Within PET-OMat-S (machine-learned potential), the cobalt palladium silicide CoPd$_{2}$Si$_{6}$ (Immm) is found to have an E$_{form}$ of -0.30 eV atom⁻¹.
Within HSE06@PBE, ordered Ba$_{0.5}$Ca$_{0.5}$FCl (R$\bar{3}$m) (at 2 GPa) is found to have a theoretical minimum direct energy gap of 5.330 eV.
Within LDA, simple cubic Bi (Pm-3m) is found to have a ρ of 10.66 g/cm^3, an average nearest-neighbor distance of 3.193 Å, a lattice constant a of 3.193 Å and a ⟨d$_{NN}$⟩ (Bi site, 6-fold coordination) of 3.193 Å. When Bi (A7, R-3m) is measured, the density is 9.8 g/cm³ (293 K).
Within PBE+U, ScVO$_{2}$F$_{2}$ (C2/c) is found to have a maximum spin magnetic moment on a single atom of 1.910 Bohr magnetons.